{"compound": "In-Ga-O in the amorphous phase (In:Ga at. ratio 1:1)", "system": "O atom (bonded to 2 In and 2 Ga; 3.42 Å from the defect) at interstitial H (charge +1; as a hydroxyl; nearest metals In at 2.4 Å, Ga at 2.4 Å, Ga at 2.5 Å, In at 2.6 Å and In at 3.8 Å)", "method": "DFT (r2SCAN)", "remark": "such values missed their lab check; a learned potential made the glass", "C_Q (e²qQ/h) of ¹⁷O [MHz]": 3.42, "electric field gradient asymmetry parameter": 0.56}
{"compound": "In-Ga-O in the amorphous phase (In:Ga at. ratio 1:2)", "system": "O atom (bonded to 2 In and 2 Ga; 3.89 Å from the defect) at interstitial H (charge -1; as H on metal; nearest metals In at 1.9 Å, In at 2.0 Å, Ga at 3.2 Å, Ga at 3.2 Å and In at 3.5 Å)", "method": "HSE06 on r²SCAN geometries", "remark": "such values missed their lab check; a learned potential made the glass; usually not the lowest form at this charge; includes a lasting rearrangement of the glass", "C_Q (e²qQ/h) of ¹⁷O [MHz]": -3.00}
{"compound": "Ga-Zn-O in the amorphous phase (Ga:Zn at. ratio 1:1)", "system": "O atom (bonded to 3 Ga; 2.80 Å from the defect) at an O vacancy holding one H (charge -1; as H on metal; the missing O was bonded to 1 Ga and 3 Zn; nearest metals Ga at 1.8 Å, Zn at 2.6 Å, Zn at 2.6 Å, Zn at 2.7 Å and Ga at 2.8 Å)", "method": "HSE06 on r²SCAN geometries", "remark": "such values missed their lab check; a learned potential made the glass; metals trap two of the electrons; includes a lasting rearrangement of the glass", "C_Q (e²qQ/h) of ¹⁷O [MHz]": 6.05}
{"compound": "Ga-Zn-O in the amorphous phase (Ga:Zn at. ratio 5:1)", "system": "O atom (bonded to 3 Ga at 1.86 to 1.93 Å), defect-free, quenched sample 3", "method": "r²SCAN with semicore states", "remark": "such values missed their lab check; a learned potential made the glass", "C_Q (e²qQ/h) of ¹⁷O [MHz]": 5.71}